Calculated properties

CoNiPt2Se8 in P1 / rVV10 / computed band gap: 0.00 eV
Ti4GeSi in P4/mcc, (101) surface, 3.9 Å film / hybrid DFT (HSE06) / computed band gap: 0.00 eV